Simulation summary

We ran SCAN on SrMgYWO₆ (Cm) and found that its N(E) within ~0.2 eV of E_F is 0.453 states/eV per atom. We ran DFT-LDA on ZrTi₂Se₆ (P3̄m1) (under uniaxial strain of -3.6% in the [11̄00] direction) and found that its N(E) within ~0.2 eV of E_F is 0.290 states/eV per atom, its energy relative to the unstrained structure is 10.09 meV per atom and its uniaxial stress σ (positive in tension) is -4.149 GPa. We ran r²SCAN on Nb₂CSb MAX phase and found that its N(E) within ~0.2 eV of E_F is 0.529 states/eV per atom. We ran GGA-PBEsol on Ni₃Sn (P6₃/mmc) (+1.6% (101̄0) biaxial strain) and found that its N(E) within ~0.2 eV of E_F is 0.625 states/eV per atom, its energy relative to the unstrained structure is 6.423 meV per atom and its average in-plane stress (tensile positive) is 4.983 GPa.